Simulation summary

1. (100)-oriented YFeSi surface (P4/nmm), thickness t = 12.0 Å: PBEsol+DMFT calculated bandgap energy 0.00 eV